Calculated properties

Formula & Space group & System & Theory & Remark & Result & measured \\
\hline
monoclinic As2Se3 & - & Pb on the As site (site 2 of 2), 1 of 16 replaced & r2SCAN+D3(BJ) & doubtful & substitutional energy 0.1 eV & - \\
Rb2KCu3P2 & R-3m, rhombohedral & - & PET-OMAD-S (machine-learned potential) & - & G_VRH 7.36 GPa; aggregate Young's modulus Y (VRH) 20.10 GPa; second-order elastic constant C11 37.21 GPa; second-order elastic constant C12 11.96 GPa; second-order elastic constant C13 20.73 GPa; second-order elastic constant C33 50.70 GPa & - \\
Ga2AlBAs4 & P-42m & neutral As vacancy, 64-atom cell & HSE06 hybrid DFT & - & calculated largest energy gap near the Fermi level 0.944 eV; calculated energy gap between occupied and unoccupied states 0.000 eV & - \\
Ti3Se5 & P-1, triclinic & neutral Se vacancy (site 4 of 5), 32-site supercell & r2SCAN-L & - & electronic DOS in a window of about ±0.4 eV centered on the Fermi energy 0.772 states/eV per atom & - \\
Sn3ZnO4 & Amm2, orthorhombic & 2D form, thickness 1 layer & r2SCAN meta-GGA & doubtful: it includes the strain energy of another functional's geometry & formation energy per atom -1.3 eV atom⁻¹ & - \\
GdAuSn & P63mc, hexagonal & (10-10) surface, 4.0 Å thick film & DFT (PBEsol) & - & electronic DOS in a window of about ±0.2 eV centered on the Fermi energy 1.519 states/eV per atom; spin polarization near the Fermi level -47.00 %; highest spin magnetic moment among all atomic sites 7.040 μB & - \\
Zr2RhPt3Si4 & P-4m2, tetragonal & Hf on the Zr site, 1 of 8 replaced & MACE-MPA-0 (machine-learned potential) & - & substitutional energy 0.4 eV & - \\
LaCe5CoSn2 & Amm2, orthorhombic & - & AM05+SOC & - & total magnetic moment per atom 0.0 Bohr magnetons per atom & - \\
NiAgAl3 & R3m, rhombohedral & neutral Ni vacancy, 35-atom simulation cell, with respect to the elemental phases & PET-OMat-S (machine-learned potential) & - & energy of formation 0.8 eV & - \\
MnCO3 & P2/c & (010) surface, 14.3 Å film & r2SCAN meta-GGA & not the ground state & E_vac − E_CBM 2.9 eV & - \\
CaIr2B2 & - & thin film exposing the (010) face, thickness ~9 Å, Sr replacing the outermost Ca atoms & HSE12s & - & electron work function 4.0 eV & - \\
Zr7C2N5 & P-1, triclinic & neutral Zr vacancy (next to 3 C and 3 N), 28-site supercell & r2SCAN meta-GGA & - & mean outward displacement of first-shell atoms from the defect site 0.118 Å; maximum displacement of a host atom from its unrelaxed position 0.152 Å & - \\
BaSrCoWO6 & F-43m & neutral Sr-on-Ba antisite, 40-atom cell & r2SCAN meta-GGA & not the ground state & electronic DOS in a window of about ±0.4 eV centered on the Fermi energy 0.056 states/eV per atom; spin polarization near the Fermi level -99.56 %; cell spin magnetic moment 12 μB; highest spin magnetic moment among all atomic sites 2.662 μB & - \\
TaMo6 & R-3, rhombohedral & - & DFT (PBEsol) & - & electronic DOS in a window of about ±0.4 eV centered on the Fermi energy 0.556 states/eV per atom & - \\
Pt3AuZn2 & P4/mmm, tetragonal & (1 1 0) surface, 4.0 Å thick film & DFT (PBEsol) & - & electronic DOS in a window of about ±0.2 eV centered on the Fermi energy 0.483 states/eV per atom & - \\
Mg3Au2Ag2 & R-3m, rhombohedral & - & EAM (force field) & - & volume 19 Å³/atom & - \\
HfTiSb & P4/nmm, tetragonal & Sn on the Sb site, 1 of 8 replaced & r2SCAN meta-GGA & - & a-axis lattice constant 3.916 Å; cell length c 7.867 Å; mean dopant–neighbour distance over the 9 closest atoms 2.870 Å; change in average atomic volume 0.183 % & - \\
Ag6SbAsO8 & P23 & - & MACE-MPA-0 (machine-learned potential) & - & volume 16 Å³/atom & - \\
Ba2PdTe & Imma, orthorhombic & - & r2SCAN meta-GGA & - & calculated E_g 0.8 eV & - \\
As4Te3 & C2/m, monoclinic & - & r2SCAN+D3(BJ) & - & electronic DOS in a window of about ±0.4 eV centered on the Fermi energy 0.169 states/eV per atom & - \\
YScVAsO8 & I-4m2, tetragonal & - & r2SCAN meta-GGA & - & B_0 148 GPa & - \\
Ba2CaMoO6 & C2/m & (010) surface, 8.8 Å film & r2SCAN meta-GGA & - & surface energy per unit area 1.1 J m⁻² & - \\
PdNi2Al3 & P4/mmm, tetragonal & (1 1 0) surface, 8.2 Å thick film & HSE06 hybrid DFT & - & calculated E_g 0.0 eV & - \\
In6NPAs4 & Pm, monoclinic & neutral In vacancy (site 5 of 6), 24-atom simulation cell, with respect to the elemental phases & HSE06 hybrid DFT & doubtful: it includes the strain energy of another functional's geometry & energy of formation 3.1 eV & - \\
Cr2CoB2 & P4/mbm & - & r2SCAN meta-GGA & - & a-axis lattice constant 5.483 Å; cell length c 2.976 Å; theoretical density 6.850 g/cm3; nearest-neighbor distance averaged over all atoms 2.037 Å; minimum atomic pair distance r_min 1.795 Å & - \\
Ba4PBiO & I4mm, tetragonal & (1 0 0) surface, 12.8 Å thick film & r2SCAN meta-GGA & - & electron work function 2.5 eV & - \\
alpha-Ti & P63/mmc, hexagonal & (10-11) surface, 6.6 Å thick film & HSE06 hybrid DFT & doubtful: it includes the strain energy of another functional's geometry & surface energy per unit area 2.2 J m⁻² & Ti (P63/mmc): mean surface energy = 1.7 J/m² \\
Nb4W2RuCu & R-3m, rhombohedral & Ta on the W site, 1 of 8 replaced & r2SCAN meta-GGA & - & substitutional energy 0.1 eV & - \\
Ba2TiO4 & P21/c, monoclinic & Bi on the Ba site (8-fold site), 1 of 8 replaced & DD-r2SCANH & - & calculated energy gap between occupied and unoccupied states 3.067 eV; cell spin magnetic moment 1 μB; highest spin magnetic moment among all atomic sites 0.188 μB & - \\
ZrTi3V8 & P3m1, trigonal & Mg on the Ti site (next to 1 Ti, 12 V and 3 Zr), 1 of 9 replaced & r2SCAN meta-GGA & - & substitutional energy 0.5 eV & - \\
Mg3CdSn2O8 & C2/m, monoclinic & Nb on the Sn site, 1 of 4 replaced & r2SCAN meta-GGA & - & cell spin magnetic moment 0.969 μB & - \\
Ni2As & Fm-3m, cubic & (1 1 1) surface, 9.3 Å thick film & HSE06 hybrid DFT & - & calculated E_g 0.0 eV & - \\